Simulation summary

CaMoO4 (I41/a), at 16 GPa; r2SCAN; lattice constant a 5.038 Å; lattice constant c 10.74 Å; density 4.875 g/cm³; mean distance to the nearest neighbour 1.861 Å [expt.: CaMoO4 (powellite, I41/a) at ambient pressure: density 4.23 g/cm³; CaMoO4 (scheelite, I41/a) at ambient pressure: a = 5.226, c = 11.43 Å (298 K, X-ray diffraction)]
ZnFe₃ (Fm3̄m, no. 225); vdW-DF-cx; formation energy 0.02 eV per atom
Ca2Pd2Zn (Immm), +5.4% shear strain between [010] and [100]; HSE06; density of states within about 0.2 eV of the Fermi level 0.329 states/eV per atom; energy relative to the unstrained cell 7.211 meV/atom; shear stress 1.966 GPa
In₂PdIrMg₄ (P6̄m2, no. 187); optB88-vdW; density of states within about 0.2 eV of the Fermi level 0.504 states/eV per atom